Zn₂GaFe₃ [P4/mmm, tetragonal] | DFT-LDA (remark: doubtful: it relaxed to a cell whose proportions differ from the given one's by over 8%) | net moment 0.7 μB per atom
Pd₅Pt₂Co [I4/mmm, tetragonal], collinear AFM, moments changing sign from one (001) plane to the next | r²SCAN | net moment 0.0 μB per atom
HfFe6Ge6 [P6/mmm], -2.4% biaxial strain in the (10-10) plane | GGA-PBEsol | net moment 0.5 μB per atom
Pt₉Pd₂Mn [P4/mmm, tetragonal] | GGA-PBEsol (remark: doubtful) | net moment 0.3 μB per atom
rhodochrosite (manganese carbonate) [R-3c, rhombohedral], uniaxial strain ∥ [0001]: +2% | DFT-LDA | net moment 0.0 μB per atom
Co₃Si [Fm-3m, cubic] | DFT-LDA | net moment 0.8 μB per atom
TlMoOF₂ [P4/mmm, tetragonal] | MS0 (remark: doubtful) | net moment 0.2 μB per atom
Ni₄Co [I4/mmm, tetragonal], in the RhNi₄ lattice | GGA-PBEsol | net moment 0.9 μB per atom